[LDA] cubic CaTiO3 (space group Pm-3m), at 6 GPa: calculated lowest direct band-gap energy E_dir = 2.255 eV; vs experimental value: CaTiO3 (orthorhombic perovskite, Pnma) at ambient pressure: smallest direct gap = 3.5 eV (Gamma-Gamma, approximate)